Calculated properties

Formula	Symmetry	Functional	Result
Sn3SiGe3C3	Cm	MACE-MPA-0 (machine-learned potential)	Voigt–Reuss–Hill shear modulus 28.36 GPa; isotropic Young's modulus in the Voigt–Reuss–Hill (VRH) scheme 75.96 GPa; maximum zone-centre vibrational frequency of the computational cell 517.8 cm-1; VRH Poisson's ratio 0.339; longitudinal sound velocity v_l (polycrystalline) 4.425 km s⁻¹; transverse sound velocity v_t of the polycrystalline aggregate 2.183 km s⁻¹
Ba2Sr2AsSe2I	P2/m	B3LYP	Voigt–Reuss–Hill shear modulus 19.36 GPa; isotropic Young's modulus in the Voigt–Reuss–Hill (VRH) scheme 48.23 GPa; maximum zone-centre vibrational frequency of the computational cell 144.2 cm-1; enthalpy of mixing ΔH_mix from the P2/m end members Ba4AsSe2I and Sr4AsSe2I 20.97 meV atom⁻¹; VRH Poisson's ratio 0.245; longitudinal sound velocity v_l (polycrystalline) 3.591 km s⁻¹
MgAsPN4	Cc	DFT (PBEsol)	Voigt–Reuss–Hill shear modulus 55.62 GPa; isotropic Young's modulus in the Voigt–Reuss–Hill (VRH) scheme 139.6 GPa; VRH Poisson's ratio 0.255; longitudinal sound velocity v_l (polycrystalline) 6.910 km s⁻¹; transverse sound velocity v_t of the polycrystalline aggregate 3.966 km s⁻¹
ScPt2In	P4/mmm	PET-OMAD-S (machine-learned potential)	Voigt–Reuss–Hill shear modulus 43.37 GPa; isotropic Young's modulus in the Voigt–Reuss–Hill (VRH) scheme 118.2 GPa; elastic modulus C11 173.8 GPa; elastic modulus C12 140.9 GPa; elastic modulus C13 110.1 GPa; elastic modulus C33 220.5 GPa
Be2Sn2P3Bi	C2	PET-MAD-S 1.6 (machine-learned potential)	Voigt–Reuss–Hill shear modulus 41.51 GPa; isotropic Young's modulus in the Voigt–Reuss–Hill (VRH) scheme 103.0 GPa; VRH Poisson's ratio 0.241; longitudinal sound velocity v_l (polycrystalline) 4.828 km s⁻¹; transverse sound velocity v_t of the polycrystalline aggregate 2.822 km s⁻¹; Θ_D (elastic) 331.5 K
ordered Cd0.25Hg0.75S0.75Te0.25	R3m	Stillinger-Weber (force field)	Voigt–Reuss–Hill shear modulus 23.70 GPa; isotropic Young's modulus in the Voigt–Reuss–Hill (VRH) scheme 62.73 GPa; elastic modulus C11 93.01 GPa; elastic modulus C12 42.67 GPa; elastic modulus C13 40.79 GPa; elastic modulus C33 98.76 GPa
La2PdCu3	Pmm2	PET-OMat-S (machine-learned potential)	Voigt–Reuss–Hill shear modulus 15.61 GPa; isotropic Young's modulus in the Voigt–Reuss–Hill (VRH) scheme 43.64 GPa; VRH Poisson's ratio 0.398; longitudinal sound velocity v_l (polycrystalline) 3.512 km s⁻¹; transverse sound velocity v_t of the polycrystalline aggregate 1.448 km s⁻¹; Θ_D (elastic) 175.8 K
CoSnSi	P21/m	SevenNet-0 (machine-learned potential)	Voigt–Reuss–Hill shear modulus 26.37 GPa; isotropic Young's modulus in the Voigt–Reuss–Hill (VRH) scheme 73.19 GPa; VRH Poisson's ratio 0.388; longitudinal sound velocity v_l (polycrystalline) 4.499 km s⁻¹; transverse sound velocity v_t of the polycrystalline aggregate 1.927 km s⁻¹; Θ_D (elastic) 257.1 K
ordered Zn0.5Hg0.5S	I-42d	CAM-B3LYP	Voigt–Reuss–Hill shear modulus 28.40 GPa; isotropic Young's modulus in the Voigt–Reuss–Hill (VRH) scheme 74.99 GPa; elastic modulus C11 93.47 GPa; elastic modulus C12 58.96 GPa; elastic modulus C13 57.88 GPa; elastic modulus C33 90.08 GPa
AlB3PNAs2	Cm	HSE06 hybrid DFT	Voigt–Reuss–Hill shear modulus 111.5 GPa; isotropic Young's modulus in the Voigt–Reuss–Hill (VRH) scheme 267.6 GPa; maximum zone-centre vibrational frequency of the computational cell 783.9 cm-1; VRH Poisson's ratio 0.200; calculated Vickers hardness (empirical relation) 16.83 GPa; longitudinal sound velocity v_l (polycrystalline) 8.443 km s⁻¹
ordered Ba0.5Ca0.5Cu2Si2	Cmmm	MACE-MPA-0 (machine-learned potential)	Voigt–Reuss–Hill shear modulus 44.51 GPa; isotropic Young's modulus in the Voigt–Reuss–Hill (VRH) scheme 112.2 GPa; VRH Poisson's ratio 0.260; longitudinal sound velocity v_l (polycrystalline) 5.215 km s⁻¹; transverse sound velocity v_t of the polycrystalline aggregate 2.970 km s⁻¹; Θ_D (elastic) 375.7 K
Ca3Ag2Ga	Cmmm	PET-MAD-S 1.6 (machine-learned potential)	Voigt–Reuss–Hill shear modulus 22.53 GPa; isotropic Young's modulus in the Voigt–Reuss–Hill (VRH) scheme 57.57 GPa; VRH Poisson's ratio 0.278; longitudinal sound velocity v_l (polycrystalline) 4.008 km s⁻¹; transverse sound velocity v_t of the polycrystalline aggregate 2.224 km s⁻¹; Θ_D (elastic) 253.4 K
CaLaAsTe	R3m	PET-OMAD-S (machine-learned potential)	Voigt–Reuss–Hill shear modulus 23.41 GPa; isotropic Young's modulus in the Voigt–Reuss–Hill (VRH) scheme 59.36 GPa; elastic modulus C11 72.54 GPa; elastic modulus C12 22.75 GPa; elastic modulus C13 32.72 GPa; elastic modulus C33 62.48 GPa
Ag4Zn2Ge	Cmmm	PET-OMat-S (machine-learned potential)	Voigt–Reuss–Hill shear modulus 19.69 GPa; isotropic Young's modulus in the Voigt–Reuss–Hill (VRH) scheme 54.44 GPa; VRH Poisson's ratio 0.383; longitudinal sound velocity v_l (polycrystalline) 3.510 km s⁻¹; transverse sound velocity v_t of the polycrystalline aggregate 1.531 km s⁻¹; Θ_D (elastic) 196.7 K
Ba2SrNiO4	C2/c	DFT (PBEsol)	Voigt–Reuss–Hill shear modulus 38.71 GPa; isotropic Young's modulus in the Voigt–Reuss–Hill (VRH) scheme 100.5 GPa; maximum zone-centre vibrational frequency of the computational cell 612.7 cm-1; maximum site-projected spin moment 1.232 μ_B; enthalpy of mixing ΔH_mix from the R-3c end members Ba3NiO4 and Sr3NiO4 15.58 meV atom⁻¹; VRH Poisson's ratio 0.298
Na2Li2CaP2	R-3m	PET-OMAD-S (machine-learned potential)	Voigt–Reuss–Hill shear modulus 28.64 GPa; isotropic Young's modulus in the Voigt–Reuss–Hill (VRH) scheme 68.09 GPa; elastic modulus C11 87.19 GPa; elastic modulus C12 18.78 GPa; elastic modulus C13 19.35 GPa; elastic modulus C33 49.57 GPa
Rb3CuI2	Immm	PET-MAD-S 1.6 (machine-learned potential)	Voigt–Reuss–Hill shear modulus 4.76 GPa; isotropic Young's modulus in the Voigt–Reuss–Hill (VRH) scheme 12.12 GPa; VRH Poisson's ratio 0.275; longitudinal sound velocity v_l (polycrystalline) 2.158 km s⁻¹; transverse sound velocity v_t of the polycrystalline aggregate 1.203 km s⁻¹; Θ_D (elastic) 109.5 K
Sc2HfTe4	Cmmm	SevenNet-0 (machine-learned potential)	Voigt–Reuss–Hill shear modulus 22.85 GPa; isotropic Young's modulus in the Voigt–Reuss–Hill (VRH) scheme 55.44 GPa; VRH Poisson's ratio 0.213; longitudinal sound velocity v_l (polycrystalline) 3.081 km s⁻¹; transverse sound velocity v_t of the polycrystalline aggregate 1.860 km s⁻¹; Θ_D (elastic) 201.7 K
MoSi2-type FeAl2	I4/mmm	DFT (PBEsol)	Voigt–Reuss–Hill shear modulus 116.2 GPa; isotropic Young's modulus in the Voigt–Reuss–Hill (VRH) scheme 279.5 GPa; elastic modulus C11 279.8 GPa; elastic modulus C12 96.41 GPa; elastic modulus C13 111.2 GPa; elastic modulus C33 218.3 GPa
InAl5As6	C222	PET-OMat-S+D3(BJ) (machine-learned potential)	Voigt–Reuss–Hill shear modulus 37.14 GPa; isotropic Young's modulus in the Voigt–Reuss–Hill (VRH) scheme 94.63 GPa; VRH Poisson's ratio 0.274; calculated Vickers hardness (empirical relation) 5.608 GPa; longitudinal sound velocity v_l (polycrystalline) 5.396 km s⁻¹; transverse sound velocity v_t of the polycrystalline aggregate 3.011 km s⁻¹
Li2TlAlSe2S2	C2	MACE-MPA-0 (machine-learned potential)	Voigt–Reuss–Hill shear modulus 17.36 GPa; isotropic Young's modulus in the Voigt–Reuss–Hill (VRH) scheme 44.72 GPa; VRH Poisson's ratio 0.288; longitudinal sound velocity v_l (polycrystalline) 3.777 km s⁻¹; transverse sound velocity v_t of the polycrystalline aggregate 2.063 km s⁻¹; Θ_D (elastic) 238.2 K
CdHg6Se7	R3m	PET-MAD-S 1.6 (machine-learned potential)	Voigt–Reuss–Hill shear modulus 12.79 GPa; isotropic Young's modulus in the Voigt–Reuss–Hill (VRH) scheme 35.14 GPa; elastic modulus C11 68.79 GPa; elastic modulus C12 37.85 GPa; elastic modulus C13 33.08 GPa; elastic modulus C33 72.43 GPa
ordered Sc3Bi2Se0.5S0.5	C2/m	SevenNet-l3i5 (machine-learned potential)	Voigt–Reuss–Hill shear modulus 30.19 GPa; isotropic Young's modulus in the Voigt–Reuss–Hill (VRH) scheme 78.65 GPa; maximum zone-centre vibrational frequency of the computational cell 311.2 cm-1; enthalpy of mixing ΔH_mix from the Immm end members Sc3Bi2Se and Sc3Bi2S -1.417 meV atom⁻¹; VRH Poisson's ratio 0.302; longitudinal sound velocity v_l (polycrystalline) 3.927 km s⁻¹
Rb2SrCdAs2	P-4m2	PET-MAD-S 1.6 (machine-learned potential)	Voigt–Reuss–Hill shear modulus 13.12 GPa; isotropic Young's modulus in the Voigt–Reuss–Hill (VRH) scheme 33.26 GPa; elastic modulus C11 46.30 GPa; elastic modulus C12 14.88 GPa; elastic modulus C13 14.10 GPa; elastic modulus C33 37.28 GPa